| compound | symmetry | case | theory | remark | result |
|---|---|---|---|---|---|
| perovskite SrTiO3 with 2 Nb substituting for Ti and 1 Sr vacancy per 8 formula units | - | lowest arrangement found, stress-free, space group P2, pseudocubic axes a ≤ b ≤ c | GGA-PBEsol | not checked against measurements | lattice constant a 3.882 Å; lattice constant b 3.892 Å; lattice constant c 3.947 Å; volume per formula unit 59.63 Å³; mean bond angle at the anions that join octahedra 169.2 degrees; largest deviation of a cell angle from 90° 0.1 degrees |
| non-crystalline InGaZnO4 | - | Zn atom (bonded to 4 O at 1.99 to 2.03 Å), defect-free, quenched sample 7 | r²SCAN | such values missed their lab check; a learned potential made the glass | quadrupole coupling C_Q of ⁶⁷Zn -13.2 MHz; field-gradient asymmetry η 0.29 |
| PH3 on amorphous Si3N4 bearing NH2 and NH at 4.3 and 4.3 per nm², respectively | - | coverage 0.86 per nm², intact | r2SCAN+rVV10 | not checked against measurements; one small patch, and a learned potential made the glass; the surface is metastable, as it has a lower form | adsorption energy (negative if bound) -0.34 eV |
| combined attack of HF and H3O⁺ on a Si(OSiH3)F2-OSiH3 cluster representing SiO2 with Si–O bond rupture in aqueous medium | - | 3 further explicit waters, etchant at 1 mol/L, its parts already together, associative path | ωB97M-V/C-PCM//B3LYP-D4 | this method missed its lab check | Gibbs energy barrier at 25 °C (largest rise from the reactants or any minimum reached first) 70.6 kJ/mol; log10 of the Eyring rate per bond in s⁻¹ (25 °C, 1 mol/L of preassociated etchant) 0.4 |
| β-Ga2O3 | C2/m | N at the O position, charge +2, spin 1/2, on the O site with 3 Ga at a mean 1.91 Å, about C1 symmetry, nucleus: N with 1 O at 1.35 Å and 2 Ga at 1.95 to 2.10 Å, part of the defect and with the most spin | r2SCAN on HSE06 geometries | - | quadrupole coupling eQVzz/h of ¹⁴N -5.14 MHz; net spin on the atom (in its Voronoi cell) 0.683 electrons |
| amorphous HfO2 with 6.7×10¹⁴ F atoms/cm² | - | reaction Hf(Me2amd)2* + 2 F* → Hf vacancy + HfF2(Me2amd)2(g) (Me2amd = N,N'-dimethylacetamidinate) at a top Hf atom (originally bonded to 5 F and 1 O), 1.19 nm² cell | ωB97M-V//r2SCAN+rVV10 | not checked against measurements; a state may be metastable; crowded by its periodic images; one patch of a glass that a learned potential made; the surface is metastable, as it has a lower form | desorption energy of the etch product 4.85 eV |
| adlayer of MoCp on Si-terminated hexagonal MoSi2(10-11) | - | 1.07 nm² cell | rev-vdW-DF2 | - | work function (0.9 per nm²) 4.34 eV; mean Bader charge per adsorbate (0.9 per nm²) 0.30 e; work function (1.9 per nm²) 4.01 eV; mean Bader charge per adsorbate (1.9 per nm²) 0.23 e; work function (2.8 per nm²) 3.70 eV; mean Bader charge per adsorbate (2.8 per nm²) 0.22 e |
| α-quartz SiO2 | P3_221 | As at the O position | r²SCAN | - | local moment on the As atom (charge +4, in its PAW sphere) 0.46 μB; local moment on the As atom (charge +2, in its PAW sphere) 0.44 μB; local moment on the As atom (charge 0, in its PAW sphere) 0.41 μB |
| pristine Mo(110) | - | reaction MoO2(acac)2 → C10H13MoO6* + H* (by C-H scission; MoO2(acac)2 = bis(acetylacetonato)dioxomolybdenum), 1.54 nm² cell, gas at 10 Pa | transition-state theory on r2SCAN+rVV10 | this method missed its lab check on sticking probabilities; other bonds change too | log10 of the reverse rate constant in s⁻¹ (250 °C) 4.2; log10 of the reaction probability per collision (250 °C) 0.0 |
| hydrogenated amorphous silicon carbonitride (a-SiCN:H, 39 at.% H, Si36N22C28H54 cell) | - | reaction Si-N + H2S → Si-SH + H-N of one molecule with one Si-N bond, at one 1.77 Å bond picked for a low transition state, with the attacked Si bonded to 2 N and 2 C, and the leaving N to 1 H and 2 Si at angles of 116° and 118° to the bond, in the product | r2SCAN+rVV10 | the glass is a bond-switching model; the attacked bond doesn't fully break | distance from the attacked Si to the leaving N 2.14 Å; distance from the attacked Si to the molecule's S 2.23 Å; distance from the molecule's S to the transferred H 2.72 Å; distance from the leaving N to the transferred H 1.02 Å |
| amorphous phase of In-Ga-Zn-O with 1:1:4 cation stoichiometry | - | O atom (of a hydroxyl; neighbours Ga at 1.89 Å (which has 4 O), Zn at 2.05 Å (3 O), Zn at 2.26 Å (5 O); H at 0.976 Å; 0.98 Å from the defect) at interstitial H (charge -1; as a hydroxyl; nearest metals Zn at 2.4 Å, Zn at 2.5 Å, Ga at 2.5 Å, Ga at 2.8 Å and In at 3.2 Å) | r²SCAN | not checked against measurements; a learned potential made the glass; it may ionize in a larger cell; metals trap two of the electrons, and in HSE06 such forms are almost never as stable as charge +1; includes a lasting rearrangement of the glass; without the cell's charged background, about 0.2 eV higher per unit of positive charge; with the core hole its sign may differ | initial-state O 1s binding-energy shift (relative to its element's mean in the defect-free film) 0.84 eV; initial-state O 1s binding-energy shift (relative to the same atom without the defect) 0.53 eV |
| gaseous CoF | - | - | PBE0-D3(BJ) | - | Co-F distance (centre to ligand) 1.735 Å; intrinsic atomic orbital charge on the central Co 0.69 e; Bader charge on the central Co 0.69 e |
| tetragonal Au2SrSi2 | I4/mmm | r2SCAN structure | LAK + Boltzmann transport with a constant mean free path | the same calculation in r2SCAN missed its lab check | ordinary weak-field Hall coefficient at 295 K (negative if electron-like) (field along a) 0.302 ×10⁻¹⁰ m³/C; ordinary weak-field Hall coefficient at 295 K (negative if electron-like) (field along c) -1.15 ×10⁻¹⁰ m³/C; ordinary weak-field Hall coefficient at 295 K (negative if electron-like) (averaged over directions) -0.182 ×10⁻¹⁰ m³/C |
| reactant complex (RC) for C6H5NH2 + Si(OCH3)(OSiH3)3 → Si(OH)(OSiH3)3 + C6H5NHCH3 in the gas phase | - | singlet; second reactant: a molecular model of a methoxy group; surface modeled: silica | ωB97X-D3(BJ) | - | C-N distance (bond that the reaction forms) 4.21 Å; C-N Mayer bond order (bond that the reaction forms) 0.00 |
| reaction cyclo[C(CHCH3)CHCHCHCHCH]* → cyclo[C(CHCH2)CHCHCHCHCH]* + H* on Ru(0001) precovered with 2.0 CN per nm² | - | 1.02 nm² cell | rev-vdW-DF2 | - | C-H distance in the transition state (breaking bond) 1.55 Å; magnitude of the transition state's imaginary frequency (rigid slab) 924 cm-1; net Bader charge on the adsorbate in the transition state -0.41 e; zero-point correction to the forward barrier -0.14 eV |
| single gas-phase pair of neutral Cd and Os atoms | - | lowest electronic state found, relative to the separate atoms | scalar-relativistic Hartree-Fock | not checked against measurements; lacks spin-orbit coupling, which matters here | interaction energy (1.8 Å apart) 12.03 eV; interaction energy (2 Å apart) 5.422 eV; interaction energy (2.2 Å apart) 2.416 eV; interaction energy (2.4 Å apart) 1.130 eV; interaction energy (2.6 Å apart) 0.664 eV |
| OH adsorbed on Co/Si-terminated CoSi2(110) | - | 1.21 nm² cell | RPBE//rev-vdW-DF2 | not checked against measurements; lies above a mixture of thinner and denser layers in rev-vdW-DF2 | mean formation energy per adsorbate (4.9 per nm², against H2O(g) and H2(g)) -0.47 eV; mean formation energy per adsorbate (6.6 per nm², against H2O(g) and H2(g)) -0.43 eV |
| Ni solute at the Σ9 (221)[1-10] STGB in fcc Cu | - | substituting for Cu, 1.3 solute atoms per nm² | r²SCAN | the solute's site lies off the boundary plane | shortest Ni-Cu distance 2.44 Å; Bader charge of the Ni solute -0.08 e; expansion normal to the boundary, relative to the clean one 0.00 Å |
| single gas-phase pair of neutral C and Y atoms | - | lowest electronic state found, classical scattering by the repulsive part of the potential, C striking Y at rest, by laboratory energy | scalar-relativistic r2SCAN | not checked against measurements | nuclear stopping cross section (at 114 eV) 59.1 eV Å²; nuclear stopping cross section (at 341 eV) 103 eV Å²; nuclear stopping cross section (at 1135 eV) 158 eV Å²; nuclear stopping cross section (at 3405 eV) 204 eV Å² |
| cubic GaSb | F-43m | (111) coherent twin boundary, a rotation twin, with 2×10²⁰ free electrons per cm³ | LDA on r2SCAN geometries | not checked against measurements | fault energy 22.8 mJ/m² |
| NO adsorbed on 4H-SiC(0001), with one OH on each top Si atom | - | coverage 1.02 per nm², intact | r2SCAN+rVV10 | not checked against measurements; an idealized termination | adsorption energy (negative if bound) -0.17 eV |
| gaseous ZnCl | - | name: zinc monochloride | ωB97M-V without VV10//ωB97X-D3(BJ) | - | dipole moment 2.77 D |
| orthorhombic RhLa | Cmcm | r2SCAN structure, axes a < c < b | PBEsol + Boltzmann transport with a constant relaxation time | the same calculation in r2SCAN missed its lab check on Hall coefficients for a constant mean free path | ordinary weak-field Hall coefficient at 295 K (negative if electron-like) (field along a) -5.21 ×10⁻¹⁰ m³/C; ordinary weak-field Hall coefficient at 295 K (negative if electron-like) (field along b) 6.45 ×10⁻¹⁰ m³/C; ordinary weak-field Hall coefficient at 295 K (negative if electron-like) (field along c) -25.4 ×10⁻¹⁰ m³/C; ordinary weak-field Hall coefficient at 295 K (negative if electron-like) (averaged over directions) -8.06 ×10⁻¹⁰ m³/C |
| clean gold (111) surface | - | ordered monolayer of the thiol C11H25NS (R-SH → RS* + ½ H2, R = 11-aminoundecyl) | rev-vdW-DF2 | this kind of calculation missed its lab check; without the metal adatoms that real thiolates bind; without the herringbone reconstruction | packing density with the lowest energy per molecule (out of 3.92, 4.58 and 5.49) 4.58 molecules/nm² |
| hexagonal Zn2Ta | P6_3/mmc | r2SCAN structure | r2SCAN + spin-orbit coupling | - | ballistic conductance per area (across the (0001) plane) 0.304 ×10¹⁵ S/m²; ballistic conductance per area (across the (10-10) plane) 0.243 ×10¹⁵ S/m²; ballistic conductance per area (across the (11-20) plane) 0.239 ×10¹⁵ S/m²; ballistic conductance per area (across the (10-11) plane) 0.262 ×10¹⁵ S/m² |
| interstitial H in amorphous Ga-Zn oxide (Ga:Zn = 5:1) | - | 174-atom sample no. 8 | r²SCAN | a learned potential made the glass; the activation energy is too high, to judge by measurements | long-range migration barrier from the deepest site (charge +1) 1.29 eV |
| cubic AuCu3 | Pm-3m | complex stacking fault lying in the (111) plane, with a shift of 1/6[11-2] | r²SCAN | rough | expansion normal to the fault 0.04 Å |
| P in place of one Ti atom 4.5 Å below the Si-terminated C49-TiSi2(021) surface | - | axes a < c < b, P relaxes off the site | BEEF-vdW on rescaled rev-vdW-DF2 geometries | the same calculation in rev-vdW-DF2 missed its lab check on pure metals; the real surface would probably be partly covered by its own adatoms; metastable, as a structure with a displaced host atom lies over 1 eV lower | substitution energy (P taken from gaseous PH3 minus 3/2 H2, Ti returned to solid Ti) 4.36 eV |
| a Si dangling bond (backed by three N) near the interface of Si3N4 on the polar faces of Al0.25Ga0.75N | - | 5.1 Å into the amorphous Si3N4 from interface 2, the N face, (000-1), of Al0.25Ga0.75N against Si3N4, total charge 0, reaction: Si• + H2 → Si-H + H | HISS + transition-state theory with a kT/h prefactor | one path at one site in one model; not checked against measurements | log10 of the zero-point-corrected forward rate per second (at 125 °C) 9.0; log10 of the zero-point-corrected forward rate per second (at 400 °C) 10.8 |
| an isolated pair of neutral Cr and Lu atoms | - | lowest electronic state found, head-on collision, by centre-of-mass energy | scalar-relativistic ωB97M-V | not checked against measurements | distance of closest approach (at 1 eV) 2.039 Å; distance of closest approach (at 3 eV) 1.768 Å; distance of closest approach (at 10 eV) 1.518 Å; distance of closest approach (at 30 eV) 1.288 Å; distance of closest approach (at 100 eV) 1.040 Å; distance of closest approach (at 300 eV) 0.831 Å |
| amorphous In-Ga-Zn oxide (In:Ga:Zn = 5:1:3) | - | In atom (bonded to 5 O at 2.01 to 2.53 Å), defect-free, quenched sample 4 | r2SCAN with semicore states | such values missed their lab check, which had only other elements; a learned potential made the glass | quadrupole coupling C_Q of ¹¹⁵In 189 MHz |
| otherwise H-terminated Si0.5Ge0.5(001)-(2×1), coherently strained to Si (−2.0% strain) | - | reaction Si2H6(g) → SiH3* + SiH3* (dissociative adsorption) at the two atoms of one dimer (bare Ge and bare Ge), 2.36 nm² cell | rev-vdW-DF2//r2SCAN+rVV10 | r2SCAN+rVV10 missed its lab check on barriers; one random arrangement of the alloy | activation barrier (from the adsorbed state) 0.48 eV; transition-state energy (relative to the separated reactants) 0.07 eV; reverse barrier 1.86 eV; overall barrier (largest rise from any state to a later one) 0.48 eV |